{"compound": "KNaBa2Br6", "space_group": "R3, No. 146", "system": "biaxial ε∥ = +1.5%, (0001) plane", "method": "r²SCAN", "static dielectric constant ε0": 6}
{"compound": "YAlO3 (yttrium orthoaluminate)", "space_group": "Pnma, No. 62", "system": "under uniaxial strain of +1.2% in the [100] direction", "method": "GGA-PBEsol", "static dielectric constant ε0": 17, "measured": "unstrained YAlO3 (Pnma): static permittivity = 16 (298 K)"}
{"compound": "RbAg2RhF6", "space_group": "R-3", "system": "+0.8% biaxial strain in the (11-20) plane", "method": "GGA-PBEsol", "static dielectric constant ε0": 7}
{"compound": "BaTiN2", "space_group": "P4/nmm, No. 129", "method": "GGA-PBEsol", "remark": "doubtful", "static dielectric constant ε0": 39}